Calculated properties

| compound | space group | method | result |
|---|---|---|---|
| AuBe5-type ZrNi5 | F-43m | r²SCAN | net spin moment 0.26 μB/atom |
| Ca$_{4}$H$_{6}$O | P6$_{3}$mc | HSE06 | calculated smallest direct band-gap energy E$_{g}$,dir 4.55 eV; mass density 1.94 g/cm3; ΔE vs. competing phases 72 meV atom⁻¹ |